Calculated properties

- Sn2SiGeO8 (Pmmm): r2SCAN meta-GGA (remark: doubtful: the cell and its end members may not have kept one structure) SnGeO4–SnSiO4 mixing energy (Pmmm endmembers as reference) -2.568 meV atom⁻¹